DFT results

solid Al(PEt3)Cl3, molecular crystal, space group P21/c, 4 formula units per primitive cell, hypothetical packing copied from the Ga analogue; rev-vdW-DF2; mean bond length ⟨d(Al–Cl)⟩ 2.151 angstrom; mean bond length ⟨d(Al–P)⟩ 2.399 angstrom; min. intermol. Cl-H dist. 2.69 angstrom; min. intermol. C-H dist. 2.85 angstrom; intermolecular d$_{min}$(C···C) 3.43 angstrom; min. intermol. Al-C dist. 4.26 angstrom